Calculated properties

At the r2SCAN level, boundary diffusion of Ti along the Σ13 (431)[-111] symmetric tilt GB in body-centered cubic Mo (remark: this method missed its lab check) shows an E_seg relative to the most stable bulk Mo site (negative = bound) of -0.04 eV.